DFT results

| Crystal | Method | Remark | log10 k_fwd (s⁻¹) at 200 °C | log10 k_fwd (s⁻¹) at 300 °C | log10 k_fwd (s⁻¹) at 400 °C | 300 °C reverse rate constant per site at unit coverages, log10(k/s⁻¹) |
|---|---|---|---|---|---|---|
| reaction MoH2(Cp)* → MoH(Cp)* + H* on Mo(111) | harmonic transition-state theory on optB88-vdW//rev-vdW-DF2 | the same calculation in rev-vdW-DF2 missed its lab check on barriers | 12.0 | 12.2 | 12.4 | 10.6 |